DFT results

low-density amorphous InGaZnO4 (5.53 g/cm³) with an O vacancy (realization no. 6 of the 168-atom cell, electron chemical potential at the CBM, atomic reference ½O2) was studied in DD-PBE0 (remark: a learned potential made the glass; not checked against measurements; corrected for the glass's own relaxation), where its minimum formation energy among the sites for charge +2 equals 3.41 eV.